Simulation summary

Within optB88-vdW//rev-vdW-DF2, the reaction RuCp2* → Ru(Cp)* + (Cp)* on Ru(10-15) precovered with 8.9 CO per nm² (1.69 nm² cell) (remark: the same calculation in rev-vdW-DF2 missed its lab check on clean surfaces' barriers; the saddle has no imaginary mode on a rigid slab; any barrier to entering the layer is left out) is found to have an energy of the activated complex relative to the reactant in the gas phase of -0.60 eV.

Within r2SCAN+rVV10, a gain peak (mostly the B-O stretch of O bonded to B and Hf) in the infrared difference spectrum (after less before, reacting groups only, field normal to the surface, 20 cm-1 line width) of the step B-O-H* + HfCl4 → B-O-HfCl3* + HCl (earlier: BCl3 binds at O-H and loses Cl as HCl, then H2O replaces the grafted group's Cl with OH, releasing HCl (twice)) on hydroxylated (101) face of α-cristobalite SiO₂ with 4.9 OH nm⁻² present as single silanols (slab model with a cell area of 1.6 nm²) (remark: not checked against measurements; the product may have lower forms) is found to have an IR intensity gain per cell, expressed as a single line of equal peak height of 63 km/mol.

the aqueous equilibrium [ScCl(H2O)5]²⁺ + Cl⁻ ⇌ [ScCl2(H2O)5]⁺ was studied in ωB97M-V/SMD//B3LYP-D4 with 12 explicit outer waters plus a DLPNO-CCSD(T) correction found without them (remark: the same calculation in ωB97M-V/SMD missed its lab check; the method's mean absolute error on like measurements is 2.3 log units), where its log10 of the stability constant at 25 °C equals 0.5.

An O atom (bonded to 2 Si at 1.59 to 1.64 Å with an angle of 168°; 2.8 Å from the defect's centre; 2.6 Å into the amorphous SiO2 from the interface at the Si face (0001) of 4H-SiC) at a Si dangling bond (backed by three C) with added SH (charge 0; 0.8 Å into the amorphous SiO2 from the interface at the Si face (0001) of 4H-SiC) in a stack of SiO₂/4H-SiC structure with polar interfaces was studied in PBEsol ΔSCF on HSE06 geometries (remark: atoms' shifts narrowly missed their lab check; one small model of the interface), where its defect-induced shift in the O 1s binding energy of the same atom equals -0.76 eV, its O 1s chemical shift due to initial-state effects, relative to the same atom in the defect-free system equals -0.60 eV and its final-state relaxation contribution to the O 1s BE shift vs. the same atom with no defect equals -0.16 eV.